DFT-PBE gives ZnAuCu (space group Imma, #74) a density of 11.09 g/cm³, a mean distance to the nearest neighbour of 2.617 Å, a lattice constant a of 4.824 Å, a lattice constant b of 5.723 Å, a lattice constant c of 7.070 Å and a mean distance from the Zn site to its 16 nearest neighbours of 3.078 Å. DFT-PBE gives KAg2AuO2 (space group Imm2) a density of 6.445 g/cm³, a mean distance to the nearest neighbour of 2.214 Å, a lattice constant a of 4.106 Å, a lattice constant b of 4.928 Å, a lattice constant c of 12.32 Å and a mean distance from the Ag site to its first shell of neighbours of 2.378 Å. DFT-PBEsol gives Cr₃MnS₄ (space group P2/m, #10) (remark: not the ground state) a density of 5.241 g/cm³, a mean distance to the nearest neighbour of 2.372 Å, a lattice constant b of 3.350 Å, a lattice constant c of 5.804 Å, a β of the conventional cell of 90.18 ° and a mean distance from the S site to its 6 nearest neighbours of 2.377 Å. DFT (LDA) gives ordered SnSe₀.₂₅Te₀.₇₅ (space group R3̄m, #166) a density of 6.668 g/cm³, a mean distance to the nearest neighbour of 3.061 Å, a lattice constant a of 4.358 Å, a lattice constant c of 42.55 Å and a mean distance from the Sn site to its 6 nearest neighbours of 3.079 Å. In experiments on GeTe (rhombohedral, R3m), the density is 6.19 g/cm³. DFT-PBE gives germanium telluride (GeTe) (space group Pnma, #62) a density of 5.725 g/cm³, a mean distance to the nearest neighbour of 2.841 Å, a lattice constant a of 7.683 Å, a lattice constant b of 4.161 Å, a lattice constant c of 7.268 Å and a mean distance from the Ge site to its 8 nearest neighbours of 3.281 Å. DFT-PBE gives Pb₂MnCdO₄ (space group P4/mmm, #123) a density of 8.119 g/cm³, a mean distance to the nearest neighbour of 2.198 Å, a lattice constant a of 3.789 Å, a lattice constant c of 9.199 Å and a mean distance from the Cd site to its 2 nearest neighbours of 2.656 Å. DFT-PBEsol predicts that Ga₂AlSb₃ (space group I4̄m2, #119) (remark: doubtful) has a density of 5.101 g/cm³. DFT-PBE gives SrAl₂NbO₆ (space group P3̄m1, #164) a density of 4.558 g/cm³, a mean distance to the nearest neighbour of 1.929 Å, a lattice constant a of 3.465 Å, a lattice constant c of 11.58 Å and a mean distance from the Nb site to its 8 nearest neighbours of 2.175 Å.